MoP in P-6m2, (11-20) surface, 6.4 Å film | r2SCAN+rVV10 | DOS near EF (about ±0.2 eV) 0.691 states/eV per atom
(1 0 0) Na2MgCl4 surface in Pbam, No. 55, slab thickness = 6.9 Å | PET-MAD-S 1.6 (machine-learned potential) | γ_surf 0.37 J/m²
1T-vanadium ditelluride | LDA (remark: doubtful: it includes the strain energy of another functional's geometry) | ΔHf -0.25 eV/atom
(0 1 0) Na6ZnGe2 surface in C2/m, No. 12, slab thickness = 7.8 Å | PBEsol+D3(BJ) | DOS near EF (about ±0.2 eV) 0.366 states/eV per atom
Mg14SnSb in Amm2, No. 38 | LDA (remark: doubtful) | DOS near EF (about ±0.4 eV) 0.371 states/eV per atom
RuIrSi2 in P4/mmm, No. 123, In incorporated on the Ir sublattice (In_Ir), site fraction 1/8 | LDA (remark: doubtful: the cell's symmetry or starting geometry may have kept it from a lower structure) | DOS near EF (about ±0.4 eV) 0.645 states/eV per atom
Ni2GeSi in Pmn21, No. 31 | LDA (remark: doubtful) | DOS near EF (about ±0.2 eV) 0.314 states/eV per atom
In3PSb2 in P3m1, Sn substituting for In (next to 1 P and 3 Sb), 1 in 12 | PBE | DOS near EF (about ±0.4 eV) 0.126 states/eV per atom
AgGaO2 in P3m1, (11-20) surface, 6.4 Å film | PBE (remark: doubtful: the cells may differ in a second way, such as a distortion that only some of them made, so their differences needn't come from the stated change) | γ_surf 0.09 J/m²
(0 0 1) bismuth phosphate surface in Cmcm, No. 63, slab thickness = 10.8 Å | WC (remark: doubtful: it includes the strain energy of another functional's geometry) | γ_surf 0.35 J/m²
Pd6SiGe2 in P3, No. 143 | SCAN | DOS near EF (about ±0.4 eV) 0.218 states/eV per atom
PbNbO3 in Pm-3m | PBEsol | DOS near EF (about ±0.4 eV) 0.388 states/eV per atom
SnGeS2Se2 in P2/m, No. 10, isolated sheet, 2-layer stack | HSE03 | electron affinity χ 5.42 eV
Ca8BiSb3O2 in Amm2 | LDA | electron effective mass 0.18 m_0
CrMoCN in P3m1, No. 156 | PBE (remark: doubtful) | B0 339 GPa
TiS in P-6m2, (11-20) surface, 6.5 Å film | r2SCAN+rVV10 (remark: doubtful: it includes the strain energy of another functional's geometry) | γ_surf 1.93 J/m²